* gaseous MnCl(CO), name: carbonylchloromanganese: binary-encounter-Bethe (BEB) theory on Hartree-Fock orbitals with an ωB97M-V threshold (remark: not checked against measurements; Hartree-Fock's electronic state may differ from DFT's) total electron-impact ionization cross section at 50 eV 8.23 Å², total electron-impact ionization cross section at 70 eV 8.84 Å², total electron-impact ionization cross section at 100 eV 8.79 Å², total electron-impact ionization cross section at 200 eV 7.31 Å², total electron-impact ionization cross section at 500 eV 4.52 Å², total electron-impact ionization cross section at 1000 eV 2.81 Å²
* Ti-substituted Al0.67Sc0.33N in the rocksalt structure (cation-site occupancy: 18.8% Ti, 6.25% compensating vacancies), stress-free, one quasi-random Al20Sc16Ti9N48 cell: r²SCAN+rVV10 (remark: not checked against measurements) lattice constant a 4.256 Å